DFT results

crystal & symmetry & case & functional & result \\
\hline
BaMg$_{2}$Ag$_{2}$ & #139 & - & PBE & bulk modulus 35 GPa \\
EuTcH$_{8}$ & #107 & - & r2SCAN & volume 8.9 Å³ per atom \\
RbClO4 & P21/m & - & PBE0 & band gap by PBE0 8.56 eV \\
KCuS & #62 & - & HSE06 & computed band gap 2.79 eV \\
TlFeF$_{4}$ & #127 & - & r²SCAN+U+rVV10 & formation energy -2.43 eV per atom \\
Hg$_{2}$AuS$_{2}$F & #5 & - & an optimally tuned hybrid with spin-orbit coupling & computed band gap 2.93 eV \\
NpSc$_{2}$Hf$_{2}$Pt$_{5}$ & #63 & - & r2SCAN & formation energy -1.18 eV per atom \\
K6CrSbTe3 & P63mc & - & r²SCANh & largest atomic moment 3.58 μB; magnetisation 0.08 T \\
Fe$_{3}$VO$_{6}$ & #148 & transition: Curie & r²SCAN+U fit to orders, Monte Carlo & Curie temperature by the fit to orders 720 K \\
CuMnF$_{6}$ & #139 & - & r2SCAN & computed least direct gap 0.42 eV \\
Li$_{2}$CrCl$_{4}$ & #15 & - & r²SCAN+U fit to orders, Monte Carlo & Néel temperature by the fit to orders 6 K \\
GeVF6 & R-3 & - & r²SCAN+U & density 4.03 g/cm³ \\
Ni$_{6}$AlSe$_{2}$ & #119 & no spin & PBE & shear modulus 45 GPa; Young's modulus 122 GPa \\
CsFeO$_{2}$ & #46 & - & r²SCAN+U & volume 18.8 Å³ per atom \\
Al$_{3}$CrO$_{6}$ & #146 & - & r²SCAN+U & density 4.31 g/cm³; energy above competing phases 16 meV/atom \\
LiMnMoF$_{6}$ & #163 & - & r2SCAN & largest atomic moment 4.26 μB; magnetisation 0.22 T; lead of parallel spins over the best other order -29 meV per magnetic atom \\
CoAs$_{2}$O$_{6}$ & #162 & - & r²SCAN+U & volume 9.9 Å³ per atom \\
Cs2ZrTe3 & Cmcm & - & PBE & density 3.59 g/cm³; energy above competing phases 87 meV/atom; cohesive energy 3.47 eV/atom \\
LaB$_{7}$C & #164 & - & r2SCAN & shear modulus 178 GPa; Young's modulus 405 GPa \\
RbAgBr$_{3}$ & #139 & - & r²SCAN+rVV10 & volume 30.4 Å³ per atom \\
MgAgP & #70 & - & r²SCAN+rVV10 & volume 20.5 Å³ per atom \\
Rb2ScGaCl6 & Fm-3m & - & HSE06 & computed least direct gap 3.60 eV \\
YCu$_{4}$AuS$_{4}$ & #15 & - & PBE & computed band gap 1.09 eV \\
Nd$_{4}$As$_{3}$H$_{3}$ & #220 & - & r²SCAN+rVV10 & density 7.14 g/cm³; states at Fermi level 0.019 per eV per atom \\